{"formula": "amorphous HfO2 surface with an OH density of 6.7 nm⁻²", "case": "(cyclopentadienyl)trimethoxohafnium adsorbed on a full inhibitor layer of butanethiol (bound by BuSH + OH* → C4H9S* + H2O; 3.3 per nm²), less one molecule per cell,, in-plane cell area 1.19 nm², pressure of the gas 10 Pa", "xc": "transition-state theory on r2SCAN+rVV10", "remark": "not checked against measurements; one patch of a glass that a learned potential made; with estimated vibrations", "log10 of the equilibrium fractional coverage by the intact molecule, ignoring reactions (250 °C)": -2.9}